Calculated properties

r2SCAN predicts that Mo3B4 (#71) (rich: B) has a surface energy of the lowest termination of the easiest face at the B-rich limit of 2.01 J/m² and a work function of the lowest termination of the easiest face at the B-rich limit of 4.76 eV.